First-principles data

crystal  symmetry  theory  result
Bi₂SnO₅  C2/c  r²SCAN  density 8.54 g/cm3; cohesive energy of the solid 4.15 eV per atom
Sr₂CrO₄  Fd3̄m  r2SCAN+U  largest atom-resolved magnetic moment 1.57 Bohr magnetons; μ0M 0.22 T; magnetic energy difference ΔE = E_other − EFM (lowest-energy other order) 0.6 meV per magnetic atom